{"compound": "MnCrFe4Pt2Pd4", "space_group": "P-1", "method": "BEEF-vdW", "remark": "doubtful: it includes the strain energy of another functional's geometry", "energy relative to the composition-weighted average of MnFe₂PtPd₂ and CrFe₂PtPd₂ in their C2/m forms [meV per atom]": 2.687}